[the study of doping limits (r²SCAN+rVV10, against HSE06's band edges)] Cu2GeSe3TeZn in P1, No. 1: n-type doping limit (E_CBM − EF) = 0.53 eV, Fermi-level limit for hole doping, measured upward from the top of the valence band = -0.03 eV, lower of the n-type and p-type doping limits = -0.03 eV
[the study of doping limits (r²SCAN, against HSE06's band edges)] CuInMgTe3 in Cm, No. 8: n-type doping limit (E_CBM − EF) = 0.42 eV, Fermi-level limit for hole doping, measured upward from the top of the valence band = 0.24 eV, lower of the n-type and p-type doping limits = 0.24 eV
[the study of doping limits (r²SCAN, against HSE06's band edges)] Ca2P2S6 in P2_1/c, No. 14: n-type doping limit (E_CBM − EF) = 1.59 eV
[the study of doping limits (r²SCAN+rVV10, against HSE06's band edges)] olivine-type GeMg2Se4: n-type doping limit (E_CBM − EF) = 0.29 eV, Fermi-level limit for hole doping, measured upward from the top of the valence band = 0.18 eV, lower of the n-type and p-type doping limits = 0.18 eV
[the study of doping limits (r²SCAN, against HSE06's band edges)] zinc blende ZnS: n-type doping limit (E_CBM − EF) = 0.117 eV, Fermi-level limit for hole doping, measured upward from the top of the valence band = -0.36 eV
[the study of doping limits (r²SCAN, against HSE06's band edges)] CsLaZnTe3 in Cmcm: n-type doping limit (E_CBM − EF) = 0.35 eV, Fermi-level limit for hole doping, measured upward from the top of the valence band = 0.00 eV, higher of the two doping limits, each measured into the gap from its band edge = 0.35 eV
[the study of doping limits (r²SCAN+rVV10, against HSE06's band edges)] Mg3S2Se in Cc, No. 9: n-type doping limit (E_CBM − EF) = -0.60 eV, Fermi-level limit for hole doping, measured upward from the top of the valence band = 0.51 eV
[the study of doping limits (r²SCAN, against HSE06's band edges)] wolframite-type scandium orthotantalate: n-type doping limit (E_CBM − EF) = 0.71 eV, Fermi-level limit for hole doping, measured upward from the top of the valence band = 2.07 eV
[the study of doping limits (r²SCAN, against HSE06's band edges)] As2BaO7Zn in P2_1/c, No. 14: n-type doping limit (E_CBM − EF) = 0.93 eV, Fermi-level limit for hole doping, measured upward from the top of the valence band = 1.64 eV
[the study of doping limits (r²SCAN, against HSE06's band edges)] Al2AsCuSe2 in I-4m2, No. 119: n-type doping limit (E_CBM − EF) = 0.76 eV, Fermi-level limit for hole doping, measured upward from the top of the valence band = 0.13 eV, lower of the n-type and p-type doping limits = 0.13 eV
[the study of doping limits (r²SCAN, against HSE06's band edges)] trilithium vanadate (Li3VO4) in Pmn2_1, No. 31: n-type doping limit (E_CBM − EF) = -0.511 eV, Fermi-level limit for hole doping, measured upward from the top of the valence band = 1.32 eV
[the study of doping limits (r²SCAN+rVV10, against HSE06's band edges)] Sb2TeSe2 in R-3m: n-type doping limit (E_CBM − EF) = 0.37 eV, Fermi-level limit for hole doping, measured upward from the top of the valence band = -0.16 eV, lower of the n-type and p-type doping limits = -0.16 eV